formula	space group	case	method	remark	result
Tl2SnS3	Pnma	-	r2SCAN+rVV10	-	shear modulus of elasticity 9 GPa; elastic modulus 23 GPa
RhTiS3	P1	-	r2SCAN+rVV10	the magnetic order is undecided	net spin moment 0.01 μ_B/atom
(0001) MnCr2VTe6 surface	R-3	-	DFT (r2SCAN)	-	work function Φ 4.43 eV
Cu2Mo2S5	P21/c	-	r2SCAN+rVV10	-	density 5.13 g/cm³
CrFeGe	F-43m	-	DFT (r2SCAN)	-	density 6.70 g/cm³; energy above the lowest-energy combination of other phases 189 meV/atom; cohesive energy (E_coh) 3.86 eV per atom; DOS at E_F 0.63 per eV per atom
P2Se3	P21/c	-	r2SCAN+rVV10	-	density 3.93 g/cm³; energy above the lowest-energy combination of other phases -2 meV/atom; cohesive energy (E_coh) 3.11 eV per atom
Sc4RuIrCuCd	P4/mmm	-	r2SCAN+rVV10	-	density 7.64 g/cm³; cohesive energy (E_coh) 5.15 eV per atom; DOS at E_F 0.512 per eV per atom
Zr2Fe3Al	P63/mmc	double counting: fixed, bands: r2scan, kelvin: 600	r2SCAN+DMFT at 600 K with a fixed double counting, paramagnetic	-	DMFT-calculated electronic gap of the paramagnet 0.0 eV; max. long-lived local moment m_z (DMFT, PM phase) 0.83 μB; largest DMFT instantaneous local moment m_inst along the spin quantisation axis 1.92 μB
BeGa2Te2	Cm	-	r2SCAN+rVV10	-	density 5.32 g/cm³; energy above the lowest-energy combination of other phases 31 meV/atom; cohesive energy (E_coh) 3.31 eV per atom; DOS at E_F 0.06 per eV per atom
MnPd	P21/c	-	DFT (r2SCAN)	-	E_form -0.43 eV per atom
VWS8	P1	-	r2SCAN+D4	-	volume 23.1 Å³/atom
Sr2CaSi2O7	P-421m	(101) surface	DFT (r2SCAN)	-	ionisation energy 5.34 eV